Calculated properties

We ran DD-PBE0 on HSE06 geometries on a F$_{\mathrm{As}}$ center in zinc-blende GaAs (charge +1, spin 1/2, about Cs symmetry, nucleus: As with 4 Ga at 2.45 Å, 6.19 Å from the atom with the most spin, mean of 2 alike) (remark: this charge is never the stable one; the isotropic part lacks core polarization) and found that its isotropic ⁷⁵As hyperfine coupling a is 40.8 MHz and its axial ⁷⁵As hyperfine coupling b (A∥ = a + 2b) is 5.85 MHz.
We ran r2SCAN on HSE06 geometries on the As$_{\mathrm{Si}}$–O$_{\mathrm{i}}$ pair in low quartz (SiO$_{2}$) (charge 0, spin 1/2, about C1 symmetry, nucleus: As with 5 O at 1.71 to 1.78 Å, part of the defect, 1.72 Å from the atom with the most spin) (remark: the isotropic part lacks core polarization; in a test radical the isotropic part was over 25% off the all-electron value) and found that its isotropic ⁷⁵As hyperfine coupling a is -127 MHz and its axial ⁷⁵As hyperfine coupling b (A∥ = a + 2b) is -2.78 MHz.